DFT results

According to DFT-PBE, the C54 titanium disilicide(100) surface in Fddd, no. 70 (4.8 Å thick film) has a surface formation energy of 1.94 J/m2.